First-principles data

According to r²SCAN + SOC, LiSbB2O6 in P21/c, #14 has a valence spin splitting of 0.00 meV, a valence spin splitting coefficient α of 0.00 eV Å, a conduction spin splitting of 0.00 meV and a conduction spin splitting coefficient α of 0.00 eV Å.
At the r²SCAN + SOC level, AgNa2ICl6 in P1, #1 shows a valence spin splitting of 10 meV, a conduction spin splitting of 5 meV and a conduction spin splitting coefficient α of 0.08 eV Å.
At the r²SCAN + SOC level, TiCu2BaS4 in I222, #23 shows a valence spin splitting of 0.00 meV, a valence spin splitting coefficient α of 0.10 eV Å and a conduction spin splitting of 0.00 meV.
At the r²SCAN + SOC level, NbKPSe5 in C2/m, #12 shows a valence spin splitting of 0.00 meV, a valence spin splitting coefficient α of 0.00 eV Å, a conduction spin splitting of 0.00 meV and a conduction spin splitting coefficient α of 0.00 eV Å.
According to r²SCAN + SOC, CsZn4(BO3)(PO4)2 in P21/m has a valence spin splitting of 0.00 meV, a valence spin splitting coefficient α of 0.00 eV Å, a conduction spin splitting of 0.00 meV and a conduction spin splitting coefficient α of 0.00 eV Å.
At the r²SCAN + SOC level, CdSrB2O5 in C2/c, #15 shows a valence spin splitting of 0.00 meV, a valence spin splitting coefficient α of 0.00 eV Å, a conduction spin splitting of 0.00 meV and a conduction spin splitting coefficient α of 0.00 eV Å.
At the r²SCAN + SOC level, C7H3Cl2NO4 in P-1, #2 shows a valence spin splitting of 0.00 meV, a valence spin splitting coefficient α of 0.00 eV Å, a conduction spin splitting of 0.00 meV and a conduction spin splitting coefficient α of 0.00 eV Å.
According to r²SCAN + SOC, Li2ZnSnF6 in R3 has a valence spin splitting of 3 meV, a conduction spin splitting of 0.00 meV and a conduction spin splitting coefficient α of 0.05 eV Å.
According to r²SCAN + SOC, Ta2Bi2SrO9 in I4/mmm, #139 has a valence spin splitting of 0.00 meV, a valence spin splitting coefficient α of 0.00 eV Å, a conduction spin splitting of 0.00 meV and a conduction spin splitting coefficient α of 0.00 eV Å.
According to r²SCAN + SOC, C3H16N2O8P2 in C2/c, #15 has a valence spin splitting of 0.00 meV, a valence spin splitting coefficient α of 0.00 eV Å, a conduction spin splitting of 0.00 meV and a conduction spin splitting coefficient α of 0.00 eV Å.
At the r²SCAN + SOC level, WSn2O5 in P21/c, #14 shows a valence spin splitting of 0.00 meV, a valence spin splitting coefficient α of 0.00 eV Å, a conduction spin splitting of 0.00 meV and a conduction spin splitting coefficient α of 0.00 eV Å.
According to r²SCAN + SOC, Li2Ca(CO3)2 in R-3 has a valence spin splitting of 0.00 meV, a valence spin splitting coefficient α of 0.00 eV Å, a conduction spin splitting of 0.00 meV and a conduction spin splitting coefficient α of 0.00 eV Å.
At the r²SCAN + SOC level, La2NI3 in C2/m, #12 shows a valence spin splitting of 0.00 meV, a valence spin splitting coefficient α of 0.00 eV Å, a conduction spin splitting of 0.00 meV and a conduction spin splitting coefficient α of 0.00 eV Å.
At the r²SCAN + SOC level, Nb2Se9 in P-1, #2 shows a valence spin splitting of 0.00 meV, a valence spin splitting coefficient α of 0.00 eV Å, a conduction spin splitting of 0.00 meV and a conduction spin splitting coefficient α of 0.00 eV Å.
According to r²SCAN + SOC, K2Na(CO3)(HCO3)·2H2O in Pnma, #62 has a valence spin splitting of 0.00 meV, a valence spin splitting coefficient α of 0.00 eV Å, a conduction spin splitting of 0.00 meV and a conduction spin splitting coefficient α of 0.00 eV Å.
At the r²SCAN + SOC level, BiLiFr2I6 in Fm-3m, #225 shows a valence spin splitting of 0.00 meV, a valence spin splitting coefficient α of 0.00 eV Å, a conduction spin splitting of 0.00 meV and a conduction spin splitting coefficient α of 0.00 eV Å.